DFT results

formula, system, method, remark, result
"Zn2SnO4 (P4122) with Cl replacing 3.12% of the O atoms, i.e. 1.5×10²¹ Cl atoms per cm³", "ordered neutral dopants, site coordinated by 3 Zn + 1 Sn, undoped-host r2SCAN lattice, point symmetry 1, no SOC", r2SCAN, not checked against measurements, "host-core-aligned shift of the valence band maximum (VBM) with doping -0.057 eV; unfolded spectral weight of the valence band maximum 94 %; fraction of the valence band edge state on chlorine 0.6 %; CBM shift upon doping, with host-core alignment -0.014 eV; Bloch spectral weight of the CB edge 98 %; Cl character of the CBM 1.6 %"
F-43m AlP host with germanium incorporated at 3.12% of the aluminum lattice positions (7.6×10²⁰ cm⁻³), "neutral dopants in a periodic supercell, undoped r2SCAN lattice parameters, without SOC", HSE06 on r2SCAN geometries, not checked against measurements; its carriers are neither clearly free nor bound, "host-core-aligned shift of the valence band maximum (VBM) with doping -0.017 eV; unfolded spectral weight of the valence band maximum 100 %; fraction of the valence band edge state on germanium 0.6 %; minority-spin VBM minus majority-spin VBM 0.011 eV; CBM shift upon doping, with host-core alignment -0.029 eV; Bloch spectral weight of the CB edge 99 %"
3C polytype of SiC (F-43m) with sulfur substituting for 3.12% of the carbon at a dopant density of 1.5×10²¹ cm⁻³, "neutral dopants in a periodic supercell, undoped r2SCAN lattice parameters, without SOC", LAK on r2SCAN geometries, not checked against measurements, "host-core-aligned shift of the valence band maximum (VBM) with doping -0.109 eV; unfolded spectral weight of the valence band maximum 99 %; fraction of the valence band edge state on sulfur 1.6 %; CBM shift upon doping, with host-core alignment -0.256 eV; Bloch spectral weight of the CB edge 99 %; S character of the CBM 3.1 %"
HfS2 (P-3m1) with P on 5.56% of the S sites (1.7×10²¹ cm⁻³), "ordered uncharged dopants in a bulk layered crystal, r2SCAN+rVV10-optimized lattice of the undoped material, spin-orbit effects ignored", TASK on r2SCAN+rVV10 geometries, not checked against measurements, "host-core-aligned shift of the valence band maximum (VBM) with doping 0.405 eV; unfolded spectral weight of the valence band maximum 50 %; fraction of the valence band edge state on phosphorus 27 %; minority-spin VBM minus majority-spin VBM 0.333 eV; CBM shift upon doping, with host-core alignment 0.059 eV; Bloch spectral weight of the CB edge 99 %"
"cerium-doped TiO2 in the anatase (I41/amd) structure (Ce on 1.56% of Ti sites, 4.6×10²⁰ Ce atoms per cm³)", "neutral dopants in a periodic supercell, undoped r2SCAN lattice parameters, without SOC", TASK on r2SCAN geometries, not checked against measurements, "host-core-aligned shift of the valence band maximum (VBM) with doping -0.004 eV; unfolded spectral weight of the valence band maximum 97 %; fraction of the valence band edge state on cerium 0.9 %; CBM shift upon doping, with host-core alignment 0.021 eV; Bloch spectral weight of the CB edge 97 %; Ce character of the CBM 0.1 %"
"Zn2SnO4 (P4122) with Cl replacing 6.25% of the O atoms, i.e. 3.1×10²¹ Cl atoms per cm³", "periodic array of neutral dopants, site beside 3 Zn and 1 Sn, at the undoped r2SCAN lattice, no spin-orbit coupling", LAK on r2SCAN geometries, not checked against measurements, "host-core-aligned shift of the valence band maximum (VBM) with doping -0.092 eV; unfolded spectral weight of the valence band maximum 84 %; fraction of the valence band edge state on chlorine 1.1 %; CBM shift upon doping, with host-core alignment -0.019 eV; Bloch spectral weight of the CB edge 95 %; Cl character of the CBM 2.5 %"
beryllium-doped Si3Ge (P-4m2) containing 7.5×10²⁰ cm⁻³ of substitutional Be_Si (2.08% of that sublattice), "ordered (non-random) alloy, ordered array of neutral dopants, site adjacent to 2 Si and 2 Ge atoms, undoped-host r2SCAN cell, site point group C2v, SOC off", LAK on r2SCAN geometries, "not checked against measurements; another form is close in energy, and other methods may prefer it", "host-core-aligned shift of the valence band maximum (VBM) with doping 0.198 eV; unfolded spectral weight of the valence band maximum 94 %; fraction of the valence band edge state on beryllium 3.6 %; CBM shift upon doping, with host-core alignment 0.099 eV; Bloch spectral weight of the CB edge 98 %; Be character of the CBM 0.6 %"
"InGaZnO4:Ge (R3m, 11.1% substitution on the Zn site, [Ge] = 1.4×10²¹ cm⁻³)", "Ga and Zn ordered into separate layers, periodic C1h impurity centers in the neutral charge state, lattice vectors from r2SCAN before doping, SOC off", LAK on r2SCAN geometries, not checked against measurements, "host-core-aligned shift of the valence band maximum (VBM) with doping -0.167 eV; unfolded spectral weight of the valence band maximum 72 %; fraction of the valence band edge state on germanium 0.1 %; CBM shift upon doping, with host-core alignment -0.171 eV; Bloch spectral weight of the CB edge 97 %; Ge character of the CBM 2.3 %"
"Al-doped α-Ga2O3 (space group R-3c), 1.56% Al on the Ga sublattice, 6.5×10²⁰ cm⁻³", "neutral dopants in a periodic supercell, undoped r2SCAN lattice parameters, without SOC", r2SCAN, not checked against measurements, "host-core-aligned shift of the valence band maximum (VBM) with doping 0.004 eV; unfolded spectral weight of the valence band maximum 99 %; fraction of the valence band edge state on aluminum 0.0 %; CBM shift upon doping, with host-core alignment 0.019 eV; Bloch spectral weight of the CB edge 100 %; Al character of the CBM 0.3 %"
AlAs (F-43m) with 6.25% of the Al atoms replaced by Si (1.4×10²¹ cm⁻³), "neutral dopants in a periodic supercell, undoped r2SCAN lattice parameters, without SOC", HSE06 on r2SCAN geometries, not checked against measurements, "host-core-aligned shift of the valence band maximum (VBM) with doping -0.061 eV; unfolded spectral weight of the valence band maximum 98 %; fraction of the valence band edge state on silicon 0.8 %; CBM shift upon doping, with host-core alignment -0.127 eV; Bloch spectral weight of the CB edge 98 %; Si character of the CBM 6.8 %"
SiGe (F-43m) with 6.25% of the Ge atoms replaced by Be (1.5×10²¹ cm⁻³), "ordered-alloy model without spin-orbit coupling, periodic arrangement of neutral dopant atoms, undoped bulk r2SCAN cell dimensions", TASK on r2SCAN geometries, not checked against measurements, "host-core-aligned shift of the valence band maximum (VBM) with doping 0.326 eV; unfolded spectral weight of the valence band maximum 95 %; fraction of the valence band edge state on beryllium 4.9 %; CBM shift upon doping, with host-core alignment 0.165 eV; Bloch spectral weight of the CB edge 97 %; Be character of the CBM 0.5 %"
AlN (P63mc) with Sn on 6.25% of the Al sites (3.0×10²¹ cm⁻³), "periodic array of neutral dopants, at the undoped r2SCAN lattice, no spin-orbit coupling", TASK on r2SCAN geometries, not checked against measurements; its carriers are neither clearly free nor bound, host-core-aligned shift of the valence band maximum (VBM) with doping -0.025 eV; unfolded spectral weight of the valence band maximum 89 %; fraction of the valence band edge state on tin 1.9 %; minority-spin VBM minus majority-spin VBM 0.089 eV